Computed values

Calculations on the reactant complex of the gas-phase ligand exchange Co(tmeda)Cl2 + SiH2I2 → Co(tmeda)ClI + SiH2ClI (quartet; tmeda: tetramethylethylenediamine) with ωB97X-D3(BJ) yield a distance between the Co and Cl atoms whose bond is broken in the reaction of 2.23 Å, a Mayer bond order (MBO) of the Co–Cl bond cleaved during the reaction of 0.78, a distance between the Si and I atoms whose bond is broken in the reaction of 2.42 Å, a Mayer bond order (MBO) of the Si–I bond cleaved during the reaction of 1.10, a distance between the Co and I atoms that become bonded in the reaction of 3.75 Å and a Mayer bond order of the new Co–I bond made by the reaction of 0.05.